orthorhombic BeTi2ScC4 (space group Immm); r2SCAN; theoretical density: 4.21 g cm⁻³; ΔE vs. competing phases: 180 meV per atom; crystal binding energy relative to isolated atoms: 6.48 eV/atom; density of states at the Fermi energy: 0.34 per eV per atom
B2 InY; PBE; shear modulus of elasticity: 21.3 GPa; tensile modulus: 57 GPa
cubic RhLiRb2Br6 (space group Fm-3m); HSE06; theoretical minimum direct band gap: 2.29 eV
zircon-type cerium(IV) silicate; PBE; theoretical bandgap energy: 1.48 eV
SmMnC2 (space group Amm2), double counting: fixed, kelvin: 600; PBEsol+DMFT at 600 K with a fixed double counting, paramagnetic (remark: 4f levels left out; 4f moments left out); paramagnetic DMFT band gap: 0.0 eV; local magnetic moment at long times in dynamical mean-field theory: 2.0 μB; instantaneous on-site magnetic moment m_inst (DMFT): 2.64 μB
monoclinic VMn3PN5 (space group P2_1); r2SCAN; site magnetic moment (max.): 3.76 μB; saturation magnetization: 0.00 T; energy gain of the FM state over the most stable alternative spin configuration: -216 meV per magnetic atom
Cr3NiAs4 (space group Pmma); PBE; V/N: 15.7 Å3/atom
Li2SiSe3 (space group Cmc21); r2SCAN; formation energy from the elements: -1.01 eV/atom